{"formula": "Cu2BaAs2", "sg": "#139", "xc": "PET-OMAD-S (machine-learned potential)", "atomic volume [Å³ per atom]": 19.9}
{"formula": "TaRe", "sg": "Cmmm", "case": "-0.5% uniaxial strain along [010]", "xc": "LDA", "lowest Γ-point phonon frequency excluding acoustic modes (imaginary reported as negative) [cm-1]": 139.2}